{"compound": "HfTaW6S12Se4", "space_group": "Imm2", "method": "rVV10", "volumetric mass density [g/cc]": 7.551, "mean nearest-neighbour (NN) spacing [Å]": 2.496, "length of lattice vector a [Å]": 3.296, "cell parameter along the b axis [Å]": 50.58, "lattice constant c [Å]": 5.705, "average nearest-neighbor distance at the 6-coordinate Hf site [Å]": 2.642}
{"compound": "Rh", "space_group": "Fm-3m", "system": "+1% uniaxial strain along [110]", "method": "DFT (r2SCAN)", "volumetric mass density [g/cc]": 12.40, "mean nearest-neighbour (NN) spacing [Å]": 2.685, "distance from rhodium to the closest atom in its first coordination shell [Å]": 2.685, "largest Rh–ligand distance in the first coordination shell [Å]": 2.714, "average transverse strain [%]": -0.237, "measured": "unstrained Rh (fcc, Fm-3m): density = 12.4 g/cm³ (293 K)"}
{"compound": "Ir7Mn", "space_group": "I4/mmm, No. 139", "method": "DFT (PBEsol)", "volumetric mass density [g/cc]": 21.07, "mean nearest-neighbour (NN) spacing [Å]": 2.690, "length of lattice vector a [Å]": 5.380, "lattice constant c [Å]": 7.624, "average nearest-neighbor distance at the 12-coordinate Ir site [Å]": 2.692}
{"compound": "Cu2Fe", "space_group": "P2_1/m, No. 11", "method": "DFT (PBEsol)", "remark": "not the ground state", "volumetric mass density [g/cc]": 8.917, "mean nearest-neighbour (NN) spacing [Å]": 2.487, "length of lattice vector a [Å]": 3.623, "cell parameter along the b axis [Å]": 3.581, "lattice constant c [Å]": 5.554, "cell angle beta (conventional cell) [degrees]": 109.0}